Computed values

* Ag replacing W at the (112)[1$\bar{1}$0] STGB in C11b WSi$_2$, 0.82 nm² per solute atom: DFT (PBEsol) (remark: not checked against measurements) segregation energy from a substitutional site in bulk WSi2 (negative if bound) (most stable site) -0.87 eV